crystal; case; method; remark; result
Cmcm TiSi2(010) on I-42m Zr3GeO8(001); -; r²SCAN+rVV10; this method failed a lab check: work of separation; work of separation 2.41 J m-2
F-43m ZnS(110) on P-4m2 Si3Ge(112) [diamond structure (110)]; -; r²SCAN+rVV10; not checked against measurements; "barrier height for holes going from ZnS to Si3Ge -1.65 eV; barrier height for electrons going from Si3Ge to ZnS 0.61 eV"
RhSn2 on a Si(110) substrate; -; DFT-r2SCAN; -; interfacial energy 0.59 J m-2
C(111) [Fd-3m] covered by LaSeF(0001) [P6_3/mmc]; -; r²SCAN+rVV10; -; shortest interatomic distance across the interface 1.97 angstrom
substitutional Pt on the Ti site at the C49-TiSi2(010)/Si0.5Ge0.5(001) interface; impurity sheet density 1.62×10¹⁴ cm⁻²; DFT-r2SCAN; "another sort of site lies lower; an idealized interface; this method failed its lab check"; "energy at the Si site in bulk Si0.5Ge0.5 relative to the main interface site 1.53 eV; energy at the Ge site in bulk Si0.5Ge0.5 relative to the main interface site 1.48 eV; energy of the Si-site substitutional defect in the first atomic layer on the Si0.5Ge0.5 side, relative to the primary interface site -0.38 eV; energy of the Ge-site substitutional defect in the first atomic layer on the Si0.5Ge0.5 side, relative to the primary interface site -0.45 eV; E(X_Ti, second atomic layer, C49-TiSi2) − E(main interface site) 0.00 eV; E_bulk − E_interface for a substitutional dopant on the Ti site of C49-TiSi2, with E_interface taken at the main interface site 2.37 eV"
Cr3C2(001) [Pnma] covered by RuO2(110) [P4_2/mnm]; -; r²SCAN+rVV10; -; "work of separation 3.74 J m-2; shortest interatomic distance across the interface 1.68 angstrom; CPD 0.72 eV"
crystalline NbZr on amorphous ZrO2 with 4.5 O/nm² between them; -; DFT-r2SCAN; a learned potential made the glass; "Φm,vac (separated metal slab) 3.413 eV; work of separation W_sep without relaxation 3.186 J m-2"
I4/mmm Pt2Si(112) on R3c BiFeO3(11-20); -; r²SCAN+rVV10; this method failed a lab check: work of separation; work of separation 1.89 J m-2